First-principles data

| Crystal | Case | Theory | Remark | Result |
|---|---|---|---|---|
| parallel bilayer of GaSe-type AlSe on PtSe2 in AbC AbbA stacking | sites lettered from the bottom, anions in capitals, strained to a common lattice | rev-vdW-DF2 | not checked against measurements | ΔV (top vacuum − bottom vacuum) 282.9 mV; rigid-layer shear mode frequency 16.6 1/cm; rigid-layer LBM frequency 25.8 1/cm |
| clean mixed-dimer GaP(001)-2×4 | reaction Si2H6(g) → SiH3* + SiH3* (dissociative adsorption; SiH3 goes to the Ga atom and SiH3 to the P atom) at the two atoms of one dimer (bare Ga and bare P), 2.36 nm² cell | rev-vdW-DF2//r2SCAN+rVV10 | not checked against measurements | adsorption energy prior to reaction (negative values indicate binding) -0.38 eV; ΔE from the isolated reactants to the product at the lowest-energy site found -1.16 eV |